Computed values

The (010) surface of Au7Zn2Ga2 [Imm2] (12.4 Å film) was studied in hybrid DFT (HSE06) (remark: doubtful), where its DOS within ~0.2 eV of E$_F$ equals 0.215 states/eV per atom.